Relaxed structures from a DFT study of Ga on Si's site at the Si core of the Frank partial of vacancy type in SiC (P63mc)

They can include metastable forms and reference structures, such as a clean host or a free molecule. Learned potentials proposed many of the starting structures, and made any amorphous part.

The defect in the dipole's cell (C360GaSi359, net moment 1 μB), relaxed in r2SCAN:
720
Lattice="15.9459 -19.0004 0.0069 16.0182 19.0004 0.1043 0 0 12.3107" pbc="T T T"
C 15.934 -9.075 0.032
Si 19.471 -8.437 0.048
C 14.196 -6.488 0.05
C 21.25 -9 0.052
C 19.479 -6.549 0.07
Si 15.982 -5.93 0.067
Si 21.234 -5.87 0.073
C 16.032 -4.059 0.102
C 21.249 -4.004 0.09
C 10.71 -3.706 0.067
Si 17.796 -3.439 0.106
Si 12.55 -3.336 0.101
C 17.876 -1.564 0.143
Si 21.348 -0.925 0.131
C 8.989 2.862 0.119
C 19.482 3.426 0.142
Si 21.235 4.006 0.122
Si 16.03 4.057 0.148
C 10.688 5.601 0.116
Si 7.115 5.743 0.067
C 16.009 5.93 0.121
C 21.269 5.861 0.1
Si 12.456 6.372 0.118
Si 17.768 6.573 0.112
C 7.125 7.65 0.065
C 12.467 8.25 0.097
C 17.767 8.465 0.09
Si 10.658 8.677 0.087
Si 15.99 9.078 0.091
C 10.661 10.558 0.066
C 12.694 -1.511 0.183
Si 10.982 -0.871 0.234
Si 16.135 -0.935 0.155
C 16.127 0.93 0.186
C 21.217 0.909 0.229
Si 14.39 1.549 0.204
Si 19.499 1.556 0.183
C 14.294 3.409 0.16
Si 10.733 3.743 0.153
C 11.045 0.917 0.292
Si 9.224 1.022 0.398
Si 6.354 0.231 1.224
C 4.491 -0.357 1.347
C 25.245 0.407 1.288
C 7.998 -3.315 1.407
C 2.626 -2.901 1.447
Si 4.455 -2.305 1.42
Si 0.786 0.323 1.43
C 16.779 -16.754 1.473
C 18.614 -14.202 1.521
C 13.227 -14.04 1.506
Si 15.027 -13.49 1.516
Si 20.403 -13.521 1.548
C 15.038 -11.571 1.544
C 9.726 -11.097 1.521
Si 13.283 -10.822 1.538
C 7.943 -8.383 1.503
Si 11.513 -8.145 1.54
C 6.164 -5.671 1.478
Si 7.969 -5.221 1.463
Si 24.228 -1.119 1.532
C 30.89 -0.308 1.545
Si 27.171 0.522 1.486
C 6.347 2.284 1.48
Si 2.661 2.876 1.471
C 20.399 -11.591 1.574
Si 18.605 -10.998 1.562
C 18.596 -9.098 1.581
C 13.264 -8.93 1.556
C 23.922 -8.752 1.601
Si 16.829 -8.458 1.577
Si 22.116 -8.311 1.596
C 16.844 -6.568 1.602
C 22.115 -6.443 1.609
C 11.519 -6.263 1.557
Si 18.61 -5.938 1.612
Si 13.339 -5.831 1.591
Si 23.863 -5.719 1.602
C 18.648 -4.064 1.639
C 13.399 -3.982 1.636
C 23.839 -3.9 1.599
Si 15.184 -3.418 1.646
Si 20.4 -3.406 1.638
Si 9.817 -3.01 1.609
Si 25.493 -2.99 1.596
C 29.108 -2.937 1.573
C 27.35 2.517 1.576
Si 29.178 3.023 1.585
Si 8.037 3.305 1.632
Si 23.871 3.794 1.587
C 8.027 5.215 1.618
C 23.922 5.647 1.592
Si 25.745 6.004 1.606
Si 9.775 6.093 1.646
Si 20.413 6.513 1.642
C 9.795 7.977 1.628
Si 7.98 8.37 1.606
C 15.122 8.421 1.634
C 20.416 8.394 1.622
Si 23.991 8.728 1.611
Si 13.328 8.939 1.631
Si 18.653 9.08 1.625
C 13.318 10.838 1.609
C 18.64 10.978 1.607
Si 11.509 11.294 1.603
Si 22.201 11.419 1.603
Si 16.856 11.633 1.605
C 11.495 13.208 1.591
C 16.84 13.555 1.586
Si 13.215 14.085 1.585
Si 18.637 14.175 1.578
Si 14.969 16.753 1.56
C 15.28 -1.554 1.692
C 20.498 -1.542 1.676
Si 13.552 -0.916 1.72
Si 18.737 -0.938 1.686
C 18.703 0.93 1.738
Si 16.961 1.562 1.726
Si 22.047 1.551 1.741
C 11.68 3.319 1.704
C 16.897 3.439 1.69
C 22.074 3.374 1.664
Si 13.41 3.988 1.694
Si 18.64 4.059 1.682
C 13.371 5.839 1.661
C 18.64 5.934 1.655
Si 15.124 6.536 1.656
C 9.951 -1.18 1.802
C 13.571 0.925 1.753
Si 11.83 1.505 1.806
C 8.765 -0.069 2.045
C 7.282 -0.559 2.61
Si 7.18 -2.509 2.901
Si 3.564 0.305 2.92
C 14.036 -16.693 3.012
Si 15.869 -16.099 3.018
C 15.91 -14.173 3.05
Si 12.379 -13.297 3.049
Si 8.846 -7.846 3.042
C 8.832 -5.947 3.02
Si 5.311 -4.945 3.009
C 5.345 -3.002 2.969
C 1.716 -0.325 2.958
Ga 24.67 1.24 2.963
C 3.584 2.236 3.001
Si 5.402 2.906 3.027
Si 17.71 -13.557 3.064
C 17.714 -11.638 3.094
C 12.38 -11.383 3.073
Si 15.94 -10.97 3.088
Si 21.262 -10.889 3.122
Si 10.634 -10.566 3.063
C 15.934 -9.074 3.109
C 21.25 -9.001 3.129
C 10.599 -8.675 3.072
Si 14.177 -8.366 3.101
Si 19.472 -8.436 3.126
Si 24.797 -8.047 3.142
C 14.196 -6.488 3.127
C 19.481 -6.547 3.147
C 24.798 -6.177 3.14
Si 15.982 -5.93 3.144
Si 10.661 -5.57 3.095
Si 26.521 -5.276 3.137
C 10.71 -3.707 3.144
Si 22.999 -3.319 3.141
C 26.494 -3.35 3.131
Si 28.155 -2.339 3.108
C 23.179 -1.416 3.123
C 28.054 -0.276 3.058
Si 29.957 0.353 3.082
C 24.666 3.158 3.128
Si 26.534 3.332 3.13
C 5.381 4.869 3.08
C 26.596 5.254 3.144
Si 7.115 5.743 3.144
Si 23.075 6.335 3.146
C 7.125 7.65 3.143
C 23.075 8.209 3.149
C 10.662 10.558 3.144
C 21.302 10.85 3.145
C 15.973 10.981 3.148
Si 14.173 11.55 3.144
Si 19.537 11.589 3.142
C 14.146 13.491 3.126
C 19.527 13.508 3.121
Si 15.927 14.187 3.121
C 15.901 16.116 3.101
Si 17.726 16.75 3.088
Si 21.236 -5.868 3.151
C 16.033 -4.059 3.179
C 21.257 -3.999 3.169
Si 17.797 -3.438 3.183
Si 12.55 -3.336 3.179
C 17.878 -1.564 3.22
Si 16.137 -0.937 3.232
Si 21.388 -0.919 3.213
C 8.989 2.862 3.197
C 14.296 3.408 3.237
C 19.497 3.425 3.225
Si 10.733 3.743 3.231
Si 21.25 3.997 3.224
Si 16.033 4.057 3.226
C 10.688 5.601 3.193
C 16.01 5.929 3.198
C 21.276 5.855 3.183
Si 12.456 6.372 3.195
Si 17.769 6.573 3.191
C 12.467 8.25 3.174
C 17.767 8.464 3.168
Si 10.658 8.677 3.165
Si 21.32 8.96 3.157
Si 15.99 9.078 3.168
C 12.693 -1.511 3.26
Si 10.982 -0.871 3.311
C 16.13 0.929 3.264
C 21.353 0.925 3.333
Si 14.393 1.549 3.281
Si 19.566 1.559 3.276
C 11.045 0.917 3.37
Si 9.224 1.022 3.475
Si 6.353 0.231 4.301
C 4.491 -0.357 4.425
Si 7.969 -5.221 4.541
C 7.998 -3.315 4.484
C 2.626 -2.901 4.525
Si 4.455 -2.305 4.497
Si 0.787 0.323 4.507
Si 2.661 2.877 4.549
C 16.78 -16.754 4.551
C 18.615 -14.201 4.599
C 13.231 -14.036 4.583
Si 15.029 -13.488 4.594
Si 20.404 -13.52 4.626
C 15.04 -11.569 4.622
C 9.729 -11.092 4.6
Si 18.606 -10.998 4.64
Si 13.284 -10.821 4.616
C 13.264 -8.929 4.633
C 7.943 -8.382 4.581
Si 11.513 -8.145 4.617
C 11.519 -6.263 4.635
C 6.164 -5.671 4.555
C 30.893 -0.307 4.624
C 25.359 0.375 4.598
Si 27.226 0.505 4.616
C 6.347 2.284 4.557
Si 14.971 16.754 4.638
C 20.399 -11.591 4.652
C 18.597 -9.098 4.658
C 23.923 -8.752 4.68
Si 16.829 -8.457 4.654
Si 22.116 -8.311 4.673
C 16.845 -6.567 4.68
C 22.115 -6.443 4.687
Si 18.611 -5.937 4.689
Si 13.339 -5.832 4.668
Si 23.864 -5.721 4.68
C 18.65 -4.063 4.715
C 13.399 -3.983 4.713
C 23.842 -3.904 4.68
Si 15.184 -3.419 4.723
Si 20.402 -3.403 4.714
Si 9.817 -3.011 4.686
Si 25.498 -2.998 4.674
C 29.11 -2.937 4.651
C 20.504 -1.537 4.746
Si 24.256 -1.122 4.651
C 27.367 2.519 4.655
Si 29.185 3.027 4.661
Si 8.037 3.305 4.71
Si 23.874 3.819 4.68
C 8.027 5.215 4.696
C 23.927 5.664 4.685
C 13.371 5.839 4.738
C 18.641 5.933 4.732
Si 25.75 6.01 4.689
Si 9.775 6.093 4.723
Si 15.124 6.536 4.733
Si 20.414 6.512 4.721
C 9.795 7.977 4.706
Si 7.98 8.37 4.684
C 15.122 8.421 4.711
C 20.416 8.394 4.7
Si 23.992 8.728 4.69
Si 13.328 8.939 4.709
Si 18.654 9.079 4.703
C 13.318 10.838 4.687
C 18.64 10.978 4.685
Si 11.509 11.294 4.682
Si 22.201 11.419 4.681
Si 16.856 11.634 4.683
C 11.495 13.209 4.67
C 16.84 13.555 4.663
Si 13.216 14.085 4.663
Si 18.637 14.175 4.656
C 15.28 -1.554 4.769
Si 13.552 -0.917 4.797
Si 18.743 -0.939 4.759
C 13.571 0.925 4.829
C 18.722 0.928 4.805
Si 16.972 1.562 4.794
C 11.68 3.319 4.781
C 16.9 3.438 4.766
C 22.092 3.365 4.768
Si 13.41 3.988 4.771
Si 18.643 4.057 4.763
C 9.951 -1.18 4.879
Si 11.83 1.505 4.883
Si 22.209 1.522 4.951
C 8.765 -0.07 5.122
C 7.282 -0.559 5.688
C 5.345 -3.001 6.047
Si 7.18 -2.508 5.978
C 1.717 -0.325 6.036
Si 3.564 0.305 5.997
Si 24.512 1.267 5.965
C 14.042 -16.692 6.091
Si 15.872 -16.098 6.096
C 15.912 -14.172 6.128
Si 17.711 -13.557 6.142
Si 12.38 -13.295 6.127
Si 10.636 -10.565 6.141
Si 8.846 -7.845 6.12
C 8.832 -5.946 6.098
Si 5.311 -4.945 6.087
C 3.584 2.237 6.079
Si 5.402 2.907 6.105
C 17.715 -11.638 6.172
C 12.382 -11.381 6.151
Si 15.941 -10.969 6.166
Si 21.262 -10.888 6.2
C 15.934 -9.074 6.186
C 21.25 -9 6.207
C 10.599 -8.674 6.15
Si 14.177 -8.365 6.179
Si 19.472 -8.437 6.204
Si 24.797 -8.046 6.22
C 14.196 -6.487 6.205
C 19.48 -6.548 6.225
C 24.799 -6.176 6.218
Si 15.982 -5.93 6.222
Si 21.235 -5.868 6.228
Si 10.661 -5.57 6.173
Si 26.522 -5.273 6.217
C 21.254 -4.001 6.246
C 10.71 -3.707 6.222
Si 22.994 -3.322 6.218
C 26.498 -3.343 6.212
Si 28.166 -2.338 6.19
C 23.162 -1.428 6.199
C 28.099 -0.275 6.155
Si 29.973 0.353 6.171
C 24.7 3.096 6.192
Si 26.546 3.327 6.202
C 5.381 4.869 6.158
C 26.6 5.252 6.22
Si 7.115 5.743 6.222
Si 23.071 6.341 6.227
C 7.125 7.65 6.22
C 23.073 8.213 6.229
C 17.767 8.464 6.245
Si 10.658 8.677 6.242
Si 21.319 8.962 6.235
Si 15.99 9.078 6.246
C 10.662 10.558 6.222
C 21.302 10.851 6.222
C 15.973 10.981 6.226
Si 14.173 11.55 6.222
Si 19.536 11.589 6.22
C 14.146 13.491 6.205
C 19.527 13.509 6.199
Si 15.927 14.187 6.199
C 15.902 16.116 6.179
Si 17.726 16.751 6.166
C 16.033 -4.059 6.256
Si 17.797 -3.438 6.259
Si 12.55 -3.336 6.256
C 17.879 -1.564 6.293
C 12.693 -1.511 6.337
Si 16.138 -0.936 6.307
Si 21.369 -0.914 6.297
C 16.134 0.93 6.334
C 8.988 2.862 6.274
C 14.295 3.408 6.313
C 19.493 3.423 6.305
Si 10.733 3.743 6.308
Si 21.247 3.995 6.3
Si 16.033 4.056 6.302
C 10.687 5.601 6.271
C 16.01 5.929 6.275
C 21.274 5.856 6.262
Si 12.456 6.372 6.273
Si 17.769 6.573 6.267
C 12.467 8.25 6.252
Si 10.982 -0.871 6.388
C 11.044 0.917 6.446
C 21.286 0.917 6.433
Si 14.395 1.549 6.354
Si 19.55 1.553 6.362
Si 9.223 1.022 6.552
Si 6.354 0.231 7.379
C 4.491 -0.357 7.503
C 16.781 -16.753 7.629
C 6.164 -5.671 7.633
Si 7.97 -5.221 7.619
C 7.998 -3.315 7.562
C 2.627 -2.901 7.603
Si 4.456 -2.305 7.575
Si 0.791 0.323 7.588
C 25.264 0.461 7.556
C 6.347 2.284 7.635
Si 2.662 2.877 7.627
C 18.615 -14.201 7.677
C 13.231 -14.036 7.661
Si 15.029 -13.488 7.671
Si 20.404 -13.52 7.704
C 15.04 -11.569 7.699
C 20.399 -11.591 7.73
C 9.728 -11.094 7.677
Si 18.606 -10.998 7.718
Si 13.284 -10.821 7.694
C 18.596 -9.098 7.736
C 13.264 -8.929 7.711
Si 16.828 -8.458 7.732
C 7.944 -8.381 7.659
Si 11.513 -8.145 7.696
C 11.519 -6.263 7.712
Si 13.339 -5.831 7.746
C 29.113 -2.938 7.732
Si 24.232 -1.103 7.711
C 30.902 -0.307 7.707
Si 27.193 0.528 7.66
C 27.366 2.522 7.731
Si 29.187 3.027 7.739
Si 23.878 3.804 7.745
C 11.496 13.209 7.749
C 16.84 13.556 7.741
Si 13.217 14.084 7.742
Si 18.637 14.175 7.734
Si 14.974 16.753 7.718
C 23.923 -8.752 7.757
Si 22.117 -8.309 7.751
C 16.844 -6.568 7.758
C 22.117 -6.441 7.764
Si 18.61 -5.938 7.767
Si 23.866 -5.716 7.758
C 18.647 -4.065 7.793
C 13.399 -3.982 7.791
C 23.846 -3.896 7.757
Si 15.184 -3.418 7.8
Si 20.398 -3.406 7.792
Si 9.818 -3.01 7.764
Si 25.499 -2.979 7.752
C 15.28 -1.554 7.844
C 20.493 -1.545 7.827
Si 18.734 -0.938 7.837
Si 8.037 3.305 7.787
C 16.894 3.439 7.844
C 22.091 3.362 7.84
Si 13.409 3.988 7.847
Si 18.639 4.058 7.838
C 8.027 5.215 7.774
C 23.93 5.652 7.752
C 13.371 5.839 7.816
C 18.638 5.934 7.81
Si 25.752 6.007 7.763
Si 9.775 6.093 7.801
Si 15.124 6.536 7.81
Si 20.412 6.513 7.797
C 9.795 7.977 7.784
Si 7.98 8.37 7.761
C 15.122 8.421 7.788
C 20.415 8.395 7.777
Si 23.992 8.73 7.768
Si 13.327 8.939 7.786
Si 18.653 9.08 7.78
C 13.318 10.838 7.765
C 18.64 10.978 7.762
Si 11.509 11.294 7.76
Si 22.201 11.42 7.759
Si 16.856 11.634 7.761
Si 13.552 -0.916 7.873
C 13.57 0.926 7.903
C 18.696 0.928 7.886
Si 16.96 1.562 7.874
C 11.679 3.319 7.858
C 9.951 -1.18 7.957
Si 11.83 1.505 7.958
Si 22.169 1.515 8.019
C 8.765 -0.069 8.2
C 7.282 -0.559 8.766
Si 24.477 1.277 9.021
C 5.345 -3.001 9.125
Si 7.18 -2.508 9.056
C 1.72 -0.325 9.116
Si 3.565 0.305 9.076
C 14.039 -16.692 9.169
Si 15.871 -16.098 9.174
C 15.911 -14.173 9.206
Si 17.71 -13.557 9.219
Si 12.379 -13.296 9.204
C 17.715 -11.638 9.249
C 12.381 -11.382 9.228
Si 15.94 -10.97 9.244
Si 10.635 -10.566 9.219
C 10.599 -8.675 9.228
Si 8.846 -7.845 9.198
C 8.832 -5.946 9.175
Si 5.312 -4.945 9.164
C 28.061 -0.271 9.216
Si 29.961 0.354 9.241
C 3.584 2.237 9.157
Si 5.402 2.907 9.183
C 5.381 4.869 9.236
Si 17.727 16.751 9.244
Si 21.262 -10.888 9.277
C 15.934 -9.074 9.264
C 21.25 -9 9.285
Si 14.177 -8.366 9.257
Si 19.472 -8.437 9.281
Si 24.797 -8.046 9.298
C 14.195 -6.488 9.283
C 19.48 -6.549 9.303
C 24.799 -6.175 9.296
Si 15.981 -5.93 9.3
Si 21.235 -5.869 9.306
Si 10.661 -5.57 9.251
Si 26.52 -5.272 9.294
C 16.031 -4.06 9.334
C 21.253 -4.003 9.323
C 10.71 -3.706 9.299
Si 17.794 -3.439 9.337
Si 12.55 -3.336 9.334
Si 22.991 -3.32 9.294
C 26.493 -3.341 9.289
Si 28.158 -2.336 9.265
C 23.152 -1.423 9.272
C 24.694 3.098 9.265
Si 26.541 3.326 9.278
C 26.598 5.25 9.297
C 10.688 5.601 9.348
Si 7.116 5.743 9.3
C 21.272 5.856 9.337
Si 23.072 6.334 9.3
Si 17.767 6.574 9.344
C 7.125 7.65 9.298
C 12.467 8.25 9.329
C 23.074 8.209 9.305
C 17.766 8.465 9.323
Si 10.658 8.677 9.32
Si 21.319 8.961 9.312
Si 15.989 9.078 9.323
C 10.662 10.558 9.3
C 21.303 10.851 9.3
C 15.973 10.981 9.303
Si 14.173 11.55 9.3
Si 19.536 11.589 9.298
C 14.147 13.491 9.283
C 19.527 13.509 9.277
Si 15.927 14.187 9.278
C 15.903 16.116 9.258
C 17.872 -1.566 9.371
C 12.695 -1.511 9.415
Si 16.132 -0.936 9.385
Si 21.357 -0.916 9.372
C 16.12 0.929 9.411
Si 14.387 1.549 9.432
Si 19.531 1.553 9.435
C 8.989 2.862 9.352
C 14.292 3.409 9.391
C 19.488 3.424 9.38
Si 10.734 3.743 9.385
Si 21.244 3.995 9.37
Si 16.028 4.057 9.379
C 16.008 5.93 9.353
Si 12.456 6.372 9.35
Si 10.983 -0.871 9.466
C 11.046 0.917 9.524
C 21.263 0.914 9.508
Si 9.225 1.022 9.63
Si 6.354 0.231 10.457
C 7.999 -3.315 10.64
C 4.492 -0.357 10.581
C 25.248 0.464 10.598
C 16.779 -16.754 10.707
C 13.229 -14.038 10.738
Si 15.028 -13.489 10.749
C 7.944 -8.383 10.736
C 6.164 -5.671 10.711
Si 7.97 -5.221 10.696
C 2.627 -2.901 10.681
Si 4.456 -2.305 10.653
Si 0.787 0.323 10.664
Si 27.177 0.529 10.728
C 6.348 2.284 10.713
Si 2.661 2.877 10.705
C 18.615 -14.202 10.755
Si 20.404 -13.52 10.781
C 15.039 -11.57 10.777
C 20.399 -11.591 10.807
C 9.728 -11.096 10.754
Si 18.605 -10.998 10.795
Si 13.283 -10.822 10.771
C 18.596 -9.098 10.814
C 13.264 -8.93 10.789
C 23.923 -8.752 10.835
Si 16.828 -8.458 10.81
Si 22.117 -8.31 10.829
Si 11.513 -8.145 10.773
C 16.843 -6.569 10.835
C 22.116 -6.441 10.842
C 11.519 -6.263 10.79
Si 18.608 -5.939 10.844
Si 13.339 -5.831 10.824
Si 23.865 -5.715 10.835
C 23.843 -3.895 10.833
Si 9.818 -3.01 10.842
Si 25.495 -2.978 10.83
C 29.109 -2.936 10.807
Si 24.224 -1.103 10.781
C 30.892 -0.308 10.78
C 27.36 2.52 10.807
Si 29.182 3.025 10.816
Si 23.873 3.803 10.82
C 23.928 5.65 10.828
Si 25.75 6.005 10.84
Si 7.98 8.37 10.839
Si 23.992 8.728 10.844
C 13.318 10.838 10.843
C 18.64 10.978 10.84
Si 11.509 11.294 10.837
Si 22.201 11.419 10.836
Si 16.856 11.634 10.838
C 11.495 13.209 10.825
C 16.84 13.555 10.819
Si 13.216 14.085 10.818
Si 18.637 14.175 10.812
Si 14.97 16.753 10.794
C 18.644 -4.066 10.87
C 13.399 -3.982 10.869
Si 15.184 -3.418 10.879
Si 20.394 -3.41 10.868
C 15.28 -1.553 10.925
C 20.483 -1.549 10.901
Si 18.726 -0.94 10.913
Si 16.945 1.563 10.948
Si 8.037 3.305 10.865
C 11.679 3.319 10.937
C 16.89 3.439 10.921
C 22.085 3.365 10.911
Si 13.409 3.988 10.926
Si 18.633 4.061 10.911
C 8.027 5.215 10.851
C 13.371 5.839 10.894
C 18.637 5.935 10.886
Si 9.776 6.093 10.879
Si 15.124 6.536 10.889
Si 20.41 6.516 10.871
C 9.795 7.977 10.861
C 15.122 8.421 10.867
C 20.414 8.397 10.854
Si 13.327 8.939 10.864
Si 18.652 9.08 10.857
C 9.952 -1.18 11.034
Si 13.552 -0.916 10.953
C 13.571 0.926 10.985
C 18.674 0.926 10.955
Si 11.83 1.505 11.038
Si 22.156 1.516 11.072
C 8.766 -0.069 11.278
C 7.283 -0.559 11.843
Si 7.18 -2.508 12.134
Si 24.461 1.271 12.087
C 14.034 -16.693 12.246
Si 5.312 -4.945 12.242
C 5.345 -3.002 12.202
C 1.716 -0.325 12.192
Si 3.564 0.305 12.153
C 3.584 2.236 12.235
Si 15.868 -16.099 12.252
C 15.909 -14.174 12.283
Si 17.709 -13.557 12.297
Si 12.376 -13.298 12.282
C 17.714 -11.638 12.327
C 12.38 -11.384 12.306
Si 15.94 -10.97 12.321
Si 10.634 -10.567 12.296
C 10.598 -8.676 12.306
Si 14.177 -8.366 12.335
Si 8.846 -7.846 12.275
C 8.832 -5.947 12.253
Si 10.661 -5.57 12.329
Si 28.155 -2.338 12.341
C 23.142 -1.428 12.344
C 28.058 -0.273 12.285
Si 29.957 0.354 12.315
Si 5.402 2.906 12.26
C 24.687 3.091 12.339
C 5.381 4.869 12.313
C 15.901 16.116 12.335
Si 17.726 16.75 12.321
Si 21.262 -10.888 12.355
Si 24.797 -8.046 12.375
C 24.798 -6.175 12.373
Si 26.52 -5.273 12.37
Si 22.987 -3.323 12.369
C 26.492 -3.344 12.365
Si 26.533 3.322 12.354
C 26.595 5.246 12.375
Si 23.071 6.335 12.376
C 23.074 8.21 12.381
Si 21.319 8.961 12.389
C 21.302 10.85 12.378
C 15.973 10.981 12.381
Si 14.173 11.55 12.377
Si 19.536 11.589 12.375
C 14.146 13.491 12.36
C 19.527 13.508 12.355
Si 15.927 14.187 12.355
